DFT results

We ran HSE06 on the (10-1) surface of Ca2LaRuO6 in Pc (ending in O over O, O and Ca, from the bulk band edges) and found that its electron affinity (EA) is 3.4 eV.

We ran HSE06 on the C_N–C_N complex in wurtzite AlN in P63mc, hexagonal (remark: shallow levels aren't counted) and found that its most negative stable charge state is -2 e.

We ran HSE06 on the (0001) KNbS2 surface in P63/mmc, hexagonal (outermost layer a half-occupied layer of K, subsurface S, from the bulk band edges) and found that its electron affinity (EA) is 0.7 eV.

We ran r2SCAN on the (001) surface of Sc2SiS in Cmcm (ending in Sc2SiS over Sc2SiS) and found that its scalar surface stress ½ Tr f (positive if tensile) is 1.5 N/m.